Computed values

HISS predicts that Ti on La's site in hexagonal La2O3 [P-3m1] (net spin 1 μB at charge +2 and 0 μB at charge +1) has a generalised configuration coordinate offset ΔQ between the +2 and +1 charge states of 3.54 amu^½ Å and a ΔR_max between charge states +2 and +1 of 0.21 Å.

DFT-r2SCAN predicts that an Al(As) center in AlAs (total magnetization (μB): 0 for q = +4, 1 for q = +3) (remark: one charge is never the lowest (negative U); one charge would lose its carrier to a band) has a generalised configuration coordinate offset ΔQ between the +4 and +3 charge states of 3.35 amu^½ Å and a ΔR_max between charge states +4 and +3 of 0.46 Å.

DFT-HSE06 gives the (H(i) + W(Hf)) complex in ordered Hf0.5Zr0.5O2 [Pc] (total magnetization (μB): 1 for q = +2, 2 for q = +1, metastable minimum for q = +1) (remark: the pair isn't bound at some charges) a generalised configuration coordinate offset ΔQ between the +2 and +1 charge states of 1.60 amu^½ Å and a ΔR_max between charge states +2 and +1 of 0.12 Å.

DFT-HSE06 predicts that H interstitial near the interfaces of HfO2 on SiO2 on Si(110) (3.4 Å from interface 1 into the Si, upper Si(110)–SiO2 interface, q = +1: bonded to 2 Si, q = -1: bonded to 1 Si) (remark: one site in one model; its depth differs with its charge; this method missed its lab check; includes rebonding) has a mass-weighted structural difference between the equilibrium geometries in charge states +1 and -1 of 5.5 amu^½ Å.

HISS gives a Pd(Sn) center in tetragonal rutile SnO2 (total magnetization (μB): 0 for q = 0, 1 for q = -1) a generalised configuration coordinate offset ΔQ between the 0 and -1 charge states of 1.68 amu^½ Å and a ΔR_max between charge states 0 and -1 of 0.20 Å.

DD-r²SCAN predicts that the (Cl(C) + As(Si)) complex in 4H-SiC (at the h site of Si and the k site of C, spin moment 1 μB in charge state +3 and 0 μB in charge state +2) (remark: the pair isn't bound at some charges) has a generalised configuration coordinate offset ΔQ between the +3 and +2 charge states of 2.11 amu^½ Å and a ΔR_max between charge states +3 and +2 of 0.23 Å.

DFT-r2SCAN gives a Zn(Al) center in sapphire (Al2O3) (total magnetization (μB): 2 for q = +1, 1 for q = 0) a generalised configuration coordinate offset ΔQ between the +1 and 0 charge states of 0.80 amu^½ Å and a ΔR_max between charge states +1 and 0 of 0.06 Å.

HISS predicts that F on O's site next to a vacancy of In in bixbyite In2O3 [Ia-3] (on the In site with 6 O neighbours at a mean 2.19 Å, net spin 1 μB at charge -1 and 0 μB at charge -2) (remark: one charge is never the lowest (negative U)) has a generalised configuration coordinate offset ΔQ between the -1 and -2 charge states of 3.43 amu^½ Å and a ΔR_max between charge states -1 and -2 of 0.18 Å.